DFT results

formula, symmetry, case, functional, remark, result, observed
Sr2LaNiO5, Cmc21, -, PBE+U, -, maximum site-projected spin moment 2.070 Bohr magnetons, -
RuCo3Si8, C2/m, at 3 GPa, DFT-PBEsol, -, longest center-to-vertex distance in the Co coordination polyhedron 2.320 angstrom; ΔV/V -1.495 %, -
Mg2CuZnO4, P4mm, -, SevenNet-l3i5 (machine-learned potential), -, minimum optical phonon frequency ω_min at the Γ point (imaginary modes negative) 111.7 cm-1, -
In5AlAs6, Immm, -, DFT-PBEsol, -, average DOS within approximately ±0.4 eV of the Fermi level 0.421 states/eV per atom, -
ordered CdSe0.25Te0.75, P-4m2, -, Stillinger-Weber (force field), -, compression modulus 45 GPa, -
Hg4MgSeTe4, I-4, -1.5% uniaxial strain along [110], DFT (LDA), -, volume per atom 32 A^3/atom, -
hexagonal GST-225, -, +2% uniaxial strain along [11-20], rev-vdW-DF2, -, calculated E_gap 0.2 eV, "unstrained Ge2Sb2Te5 (hexagonal, P-3m1): optical gap = 0.5 eV"
PtAgCu2, P2, -, DFT-PBEsol, -, mean distance d_avg of the 12 nearest atoms from the Pt site 2.694 angstrom, -
InAl3As4, P-43m, +0.75% uniaxial strain along [001], DFT-PBE, -, volume per atom 25 A^3/atom, -
CdNiCl4, I-4, -, DFT-PBEsol, -, average DOS within approximately ±0.2 eV of the Fermi level 0.843 states/eV per atom; degree of spin polarisation around E_F -99.99 %; maximum site-projected spin moment 1.412 Bohr magnetons, -
CsLuZr2O6, Amm2, at 1.5 GPa, DFT-PBEsol, -, volume per atom 14 A^3/atom, -
SrPbTiSnO6, Pmm2, -1.5% biaxial strain in the (001) plane, DFT (LDA), -, calculated E_gap 2.7 eV, -
InGaAl4P6, C222, +1.5% uniaxial strain along [010], WC, doubtful, electron band mass 0.35 mₑ, -
Au3AgCu4Sn4, Amm2, -, SevenNet-l3i5 (machine-learned potential), -, G_H 17.02 GPa; VRH Young's modulus 47.94 GPa; ν (Hill average) 0.408; longitudinal sound speed in the polycrystalline material 3.228 km s⁻¹; transverse elastic wave velocity in the polycrystal 1.274 km s⁻¹; θ_D from elastic constants 161.5 K, -
ordered Hf0.5Zr0.5O2, P-4m2, "-1.5% uniaxial strain along [001], other dimensions held", DFT-PBE, -, E_strain 2.455 meV per atom; longitudinal stress in uniaxial tension (+) or compression (−) -4.457 GPa, -
CoAgSi2, Pmn21, -, DFT (r2SCAN), -, average DOS within approximately ±0.2 eV of the Fermi level 0.372 states/eV per atom, -
AgCrTe2, P-3m1, -, vdW-DF-cx, -, magnetic moment 0.8 μ_B/atom, -
HfSn2S5Se, -, "2D form, +0.75% biaxial strain in its plane", SCAN, doubtful, conduction band minimum below the vacuum level 5.7 eV, -
MnFe3, Pmm2, +0.8% biaxial strain in the (010) plane, DFT-PBEsol, -, calculated E_gap 0.0 eV, -
CuTe (copper(II) telluride), Fm-3m, -, DFT-PBE, -, average DOS within approximately ±0.2 eV of the Fermi level 0.524 states/eV per atom; Fermi velocity averaged over the Fermi surface 9.056 10⁵ m/s, -
rhombohedral aluminium carbide, -, "+1.6% biaxial strain in the (0001) plane, other dimensions held", GLLB-SC, -, hole eff. mass (directional harmonic avg.) 0.718 mₑ, -
Zr3Mn3Bi2, R32, spins ferromagnetic, DFT-PBE, -, unit cell dimension a 7.864 angstrom; c lattice constant 8.908 angstrom; mass per unit volume 8.944 g/cm3; mean distance to the closest neighbouring atom 2.786 angstrom, -
W, Fm-3m, -, DFT-PBE, doubtful, average DOS within approximately ±0.2 eV of the Fermi level 1.300 states/eV per atom, -
LuFe6Ge3Si3, P-6m2, +0.8% uniaxial strain along [0001], vdW-DF-C09, -, magnetic moment 0.5 μ_B/atom, -